Calculated properties

formula, functional, remark, "ETS − EIS, with the adsorbed reactant as initial state [eV]"
the reaction SiHI* → SiI* + H* on Cu(111), rev-vdW-DF2, this method missed its lab check, 0.41